First-principles data

Compound	System	Functional	Remark	Result
NH2-terminated α-cristobalite SiO2(101) at 4.9 NH2 nm⁻²	etch step (*O)3SiF + HF(g) + NH3(g) → (*O)2SiF2 + *OH + NH3(g) (HF breaking the Si-O back bond, with NH3 as the proton's relay), cell area 1.63 nm²	rev-vdW-DF2//r2SCAN+rVV10	not checked against measurements; the surface is metastable, as it has a lower form	energy of co-adsorption of both molecules prior to reaction (exothermic negative) -1.20 eV; reaction energy ΔEr (free reactants → free products) 0.09 eV; net energy change from separated reactants to separated products at the best site located -0.42 eV; energy of the adsorbed products relative to the separated reactants -0.30 eV
Si(110), with one H on each top Si atom	etch step (*Si)Si(OH)3 + H2O(g) + H2O(g) → *SiH + H2O(g) + Si(OH)4(g) (H2O breaking the last Si-Si back bond, with a second H2O as the proton's relay; once the site has reacted with 2 H2O), 1.25 nm² cell	HSE06-D3(BJ)//r2SCAN+rVV10 with a CCSD(T) cluster correction	not checked against measurements	energy of co-adsorption of both molecules prior to reaction (exothermic negative) -0.90 eV
NH2/NH-terminated β-Si3N4(0001) (6.0 NH2/nm², 6.0 NH/nm²)	etch step (*N)2(*NH)Ti(NH2) + HF(g) + H2O(g) → (*N)2(*NH)TiF + H2O(g) + NH3(g) (HF replacing NH2, with H2O as the proton's relay; Ti in place of the reacting Si atom), cell area 1.50 nm²	HSE06-D3(BJ)//r2SCAN+rVV10 with a ωB97M-V cluster correction	not checked against measurements; a proton is already shared or passed in the adsorbed state	energy of co-adsorption of both molecules prior to reaction (exothermic negative) -1.57 eV